Simulation summary

Q: What does r2SCAN+rVV10 give for tetragonal Mn$_2$Li$_5$SbP$_2$ (I4/mmm)?
A: The theoretical density is 3.30 g/cc, the energy relative to competing phases is 30 meV/atom, the cohesive energy is 3.21 eV/atom and the total DOS at the Fermi energy is 0.05 per eV per atom.